First-principles data

PBE predicts that a neutral Al-on-Ta antisite in TiTaAl6 (P4/mmm) (32-atom cell) has a density of states within about 0.4 eV of the Fermi level of 0.324 states/eV per atom. PBE gives a sheet of Ga6STe5 (remark: doubtful) an electron affinity of 3.9 eV.